We ran DFT (PBEsol) on the neutral Ge$_{Mg}$ defect in trigonal magnesium germanium nitride (MgGeN$_2$) [P3m1, no. 156] (36 atoms per supercell, pure elements as reference) and found that its defect formation enthalpy ΔH$_f$ is 2.0 eV.
We ran WC on the neutral Sb$_{i}$ defect in hexagonal lithium antimonide [P6$_3$/mmc, no. 194] (24-atom simulation cell, Sb-rich chemical potentials) (remark: doubtful: it includes the strain energy of another functional's geometry) and found that its defect formation enthalpy ΔH$_f$ is 0.8 eV.